First-principles data

[PBEsol] vanadium phosphide (Cmcm) (remark: without LO-TO splitting): top optical phonon = 482 cm-1
[PBEsol] MnInCd (Pmmm): bulk modulus = 61 GPa